Simulation summary

Cr₃In₂O₁₂ (P2₁3), Agᵢ by r2SCAN → binding energy of one added Ag atom -0.82 eV, volume that one added Ag atom takes up 8.7 Å³, change of the cell's net moment with one Ag atom added 1 μB
Al₈Hg₆PbTe₂₀ (P1), Agᵢ by r2SCAN+rVV10 → binding energy of one added Ag atom -0.03 eV, volume that one added Ag atom takes up 33.9 Å³, change of the cell's net moment with one Ag atom added 0.99 μB